Simulation summary

HSEsol run on V2Ru5Ir intermetallic (Amm2) finished: near-Fermi-level density of states (DOS, window half-width ≈ 0.2 eV) = 0.882 states/eV per atom
TPSSh run on GaAsSe4 (P-42c) finished: theoretical minimum direct band gap = 1.986 eV
HSE run on ordered Sc0.25Ga0.25Al0.5N (P2/m) finished: theoretical minimum direct band gap = 3.136 eV
HSE06+BSE run on Fe2P-type BaCl2 finished: 589 nm refractive index with excitonic contributions included = 1.954; vs experiment: BaCl2 (α, Pnma): refractive index 1.736
GGA-PBEsol run on Nb3Ru2Mo (Amm2) finished: compression modulus = 236 GPa
GGA-PBEsol run on AgGaGeO4 (I-4) finished: average electron effective mass = 0.30 m_0
HSE run on chalcopyrite ZnSnSb2, biaxially strained by +1.5% in the (110) plane, cell otherwise fixed finished: theoretical band-gap energy = 0.28 eV; vs experiment: unstrained ZnSnSb2 (chalcopyrite, I-42d): band gap 0.4 eV
HSE06+D3 run on COS (R3m) finished: theoretical band-gap energy = 6.19 eV
PET-OMAD-S (machine-learned potential) run on LiIn2SbTe2 (I-4m2) finished: elastic stiffness coefficient c44 = 15.95 GPa, isotropic Poisson ratio (VRH) = 0.288, longitudinal wave velocity of the polycrystalline aggregate = 3.013 km/s, polycrystalline shear wave velocity = 1.643 km/s, Debye characteristic temperature from elastic data = 169.9 K
GGA-PBEsol run on wurtzite Si0.5Ge0.5 (P6_3mc), under +2.4% shear between [11-20] and [0001] finished: E(ε) − E(0) = 1.709 meV per atom, shear stress component = 1.074 GPa
r²SCAN run on ordered K0.5Na0.5MgGe2O5F (C2/m), same cell size and shape as KNaMg2Si4O10F2 finished: average nearest-neighbor distance = 1.841 angstrom, average nearest-neighbor distance at the 4-coordinate Ge site = 1.736 angstrom
GGA-PBEsol run on ordered MgAs0.5P3.5 (P1), (001)-plane biaxial strain: +1% finished: lowest ω_opt(Γ) (< 0 if imaginary) = 108.6 1/cm
AM05+U run on ZnSiO3 (Amm2) finished: average electron effective mass = 0.43 m_0
HSE run on BaMnGa2Ge (P4/mmm) finished: theoretical band-gap energy = 0.00 eV
revTPSS run on C15 TaCo2 finished: near-Fermi-level density of states (DOS, window half-width ≈ 0.4 eV) = 1.352 states/eV per atom, electron spin polarization in an energy window around EF = -14.18 %, maximum atom-resolved spin moment = 0.355 μB
GGA-PBEsol run on calcium lanthanum niobium oxide (Ca2LaNbO6) (R3), biaxially strained by +2% in the (0001) plane, cell otherwise fixed (remark: without LO-TO splitting) finished: maximum zone-center phonon frequency (no LO-TO splitting) = 691 1/cm
r²SCAN run on ordered RbLiTe0.25Se0.75 (I4mm) finished: heat of formation = -1.34 eV/atom
optB86b-vdW run on niobium sulfide (NbS2) (P6_3/mmc) (remark: doubtful: it includes the strain energy of another functional's geometry) finished: heat of formation = -1.23 eV/atom; vs experiment: NbS2 (phase not stated): formation enthalpy -1.23 eV/atom (298.15 K)
HSE12s run on lead gold oxide (Pb5Au2O8) (I4/mmm) finished: theoretical minimum direct band gap = 0.729 eV
optB88-vdW run on Ba2HFBr2 (P-4m2) finished: elastic stiffness coefficient c13 = 31.06 GPa, elastic stiffness coefficient c33 = 53.18 GPa, elastic stiffness coefficient c44 = 18.75 GPa, isotropic Poisson ratio (VRH) = 0.295, longitudinal wave velocity of the polycrystalline aggregate = 3.650 km/s, polycrystalline shear wave velocity = 1.967 km/s
SevenNet-l3i5 (machine-learned potential) run on strontium osmium oxide (SrOs2O6) (P-31m), biaxially strained by +1.5% in the (0001) plane, cell otherwise fixed finished: E(ε) − E(0) = 5.990 meV per atom, average in-plane stress (tensile positive) = 4.454 GPa
DFT-LDA run on AlN (F-43m), -1.5% uniaxial strain along [111] finished: E(ε) − E(0) = 3.268 meV per atom, uniaxial stress (tension positive) = -6.514 GPa
HISS run on LaFe2SbAs (Cmcm) (remark: doubtful: the cell isn't fully relaxed) finished: near-Fermi-level density of states (DOS, window half-width ≈ 0.2 eV) = 0.305 states/eV per atom, electron spin polarization in an energy window around EF = -37.55 %, maximum atom-resolved spin moment = 3.281 μB
r²SCAN run on sodium cobalt oxide (Na2CoO2) (R-3m) finished: magnetic moment per atom = 0.69 μB/atom